Task: estimate the r2SCAN+rVV10 + harmonic transition-state theory on rescaled rev-vdW-DF2 geometries and vibrations result for near-surface diffusion of atomic O into the Ru(0001) slab (the most weakly bound atom of an adsorbed layer of 5.2 O atoms/nm² (3 per cell), with the others left on the surface, from its most stable site on the surface to that up to 2.15 Å deep) (remark: not checked against measurements).
Answer: decadic logarithm of the 200 °C rate coefficient in s⁻¹ -28.8, decadic logarithm of the 300 °C rate coefficient in s⁻¹ -21.5 and decadic logarithm of the 400 °C rate coefficient in s⁻¹ -16.4

Q: What does ωB97M-V//ωB97X-D3(BJ) give for gaseous IrF(CO) (name: carbonylfluoroiridium) (remark: not checked against measurements)?
A: The VIE is 10.08 eV, the adiabatic ionization potential is 9.61 eV, the vertical electron affinity (VEA) is 2.80 eV, the adiabatic electron affinity is 2.95 eV and the anion VDE is 3.13 eV.

Q: What does r2SCAN+rVV10 give for the reaction Si-O + H2 → Si-H + H-O of one molecule with one Si-O bond in Si$_{40}$O$_{40}$N$_{18}$C$_{10}$H$_{14}$ model of amorphous SiOCN with 11 at.% hydrogen (at one 1.66 Å bond picked for a low product, with the attacked Si bonded to 2 O, 1 N and 1 C, and the leaving O to 2 Si at an angle of 172° to the bond) (remark: the glass is a bond-switching model)?
A: The calculated E$_{g}$(Γ) before the molecule arrives is 4.68 eV, the calculated zone-center band gap of the supercell with the intact molecule next to the reaction site is 4.71 eV, the calculated transition-state band gap at Γ is 4.73 eV and the calculated band gap E$_{g}$ of the simulation cell (Γ point, product) is 4.83 eV.

Q: What does rev-vdW-DF2 give for CH$_{3}$CH$_{2}$CH$_{2}$* → CH$_{3}$CHCH$_{2}$* + H* on N/Ti-terminated TiN(100) (remark: not checked against measurements)?
A: The reaction energy relative to isolated adsorbed species, without coadsorbate interactions is 0.72 eV.

Task: estimate the DFT (r2SCAN) result for a Zn atom (bonded to 3 O; to 4 O without the defect; 2.54 Å from the defect) at interstitial H (charge -1; as a hydroxyl; nearest metals Ga at 2.4 Å, Zn at 2.5 Å, Zn at 2.5 Å, Ga at 2.8 Å and In at 3.0 Å) in amorphous In-Ga-Zn-O (In:Ga:Zn = 1:4:1) (remark: not checked against measurements; a learned potential made the glass; it may ionize in a larger cell; metals trap two of the electrons, and in HSE06 such forms are almost never as stable as charge +1; without the cell's charged background, about 0.2 eV higher per unit of positive charge; with the core hole its sign may differ).
Answer: Zn 1s XPS binding energy shift (initial-state approximation) referenced to the mean of all Zn sites in the defect-free film 0.10 eV and defect-induced initial-state shift in the Zn 1s binding energy of the same atom 0.36 eV

Q: What does transition-state theory with Eckart tunneling on ωB97M-V//ωB97X-D3(BJ) give for the gas-phase reaction Si(CH3)3(OCH3) + SiH3NHSiH3 → Si(CH3)3(N(SiH3)2) + CH3OH (second reactant: a molecular model of an imide bridge; surface modeled: silicon nitride) (remark: not checked against measurements)?
A: The high-pressure-limit log₁₀(reaction efficiency per collision) at 100 °C is -29.3, the high-pressure-limit log₁₀(reaction efficiency per collision) at 200 °C is -24.6, the high-pressure-limit log₁₀(reaction efficiency per collision) at 300 °C is -21.5 and the high-pressure-limit log₁₀(reaction efficiency per collision) at 400 °C is -19.3.

Task: estimate the r2SCAN+rVV10 result for an In substitutional on Zn (In$_{Zn}$) in sphalerite zinc telluride (remark: this charge state isn't settled).
Answer: nearest-neighbor In-Te distance (charge state +1) 2.76 angstrom, In dopant offset from the lattice site at q = +1 0.05 angstrom, nearest-neighbor In-Te distance (charge state 0) 2.87 angstrom and In dopant offset from the lattice site at q = 0 0.13 angstrom

Q: What does r2SCAN on HSE06 geometries give for a vacancy of Zn next to interstitial H in wurtzite ZnO (P63mc) (charge +1, spin 1, about Cs symmetry)?
A: The net spin magnetization summed over all H sites is 0.00 electrons, the net spin magnetization summed over all O sites is 1.80 electrons and the net spin magnetization summed over all Zn sites is 0.20 electrons.

Task: estimate the B3LYP-D4/C-PCM result for the intermediate in the aqueous cleavage of the Si-O bond of SiF-O at a corner of the cage Si4O6, whose other corners bear H (a cluster model of SiO2) by OH⁻ (3 further explicit waters, etchant at 1 mol/L, associative path; at this point: adduct).
Answer: length of the Si–O bond to the leaving group 1.711 angstrom

Q: What does r2SCAN+rVV10//rev-vdW-DF2 give for the reaction H2O* + O* → 2 OH* on Si-terminated CoSi2(111) (remark: the same calculation in rev-vdW-DF2 missed its lab check; no saddle, as the path falls straight to the products; the top lies below the separated reactants or products)?
A: The forward barrier on the proposed reaction coordinate, measured from the reactants adsorbed apart from each other is -0.25 eV.

Q: What does HSE06 ΔSCF on r2SCAN geometries give for an O atom (neighbours Ga at 1.85 Å (which has 4 O), Zn at 2.05 Å (5 O), In at 2.19 Å (4 O), In at 2.39 Å (6 O); 2.62 Å from the defect) at interstitial H (charge -1; as H on metal; nearest metals In at 1.8 Å, Zn at 2.0 Å, In at 2.8 Å, Ga at 2.9 Å and Zn at 3.2 Å) in amorphous In-Ga-Zn-O (In:Ga:Zn = 1:3:2) (remark: not checked against measurements; a learned potential made the glass; usually not the lowest form at this charge; without the cell's charged background, about 0.2 eV higher per unit of positive charge)?
A: The ΔE$_{B}$(O 1s) with respect to the pristine-film O average is -0.46 eV.

Q: What does transition-state theory on r2SCAN+rVV10 give for the reaction N-H* + AlMe3 → N-AlMe2* + CH4 (first ligand exchange) on NH$_{2}$- and H-covered AlN(10-10), each outermost Al bearing one NH$_{2}$ and each outermost N one H (0.93 nm² cell) (remark: this method missed its lab check on barriers; a higher saddle may lie on the way; other bonds change too)?
A: The lg(k/s⁻¹), adsorbed state → TS, at 100 °C is -1.1, the lg(k/s⁻¹), adsorbed state → TS, at 200 °C is 1.7, the lg(k/s⁻¹), adsorbed state → TS, at 300 °C is 3.6 and the lg(k/s⁻¹), adsorbed state → TS, at 400 °C is 4.9.